Simulation summary

crystal	symmetry	system	theory	remark	result
Mg2CdZn2O5	I-4m2	Y substituting for Mg, 1 in 10	r2SCAN+D3(BJ)	doubtful: it includes the strain energy of another functional's geometry	ΔE_sub -1.23 eV
orthorhombic Al3 Pt1 Ru2	Cmmm	Zn replacing Al (Zn_Al) (14-fold site), 1 in 12	HSE06	-	DOS within ~0.4 eV of EF 0.242 states/eV per atom
orthorhombic Ag1 Bi1 F2 S1 (100)	Cmcm	7.6 Å film	r2SCAN+D3(BJ)	-	E_vac − E_CBM 3.33 eV
orthorhombic Ni1 O5 Ti2 (001)	Cmcm	9.8 Å film	r2SCAN	-	magnetization M 0.25 μB/atom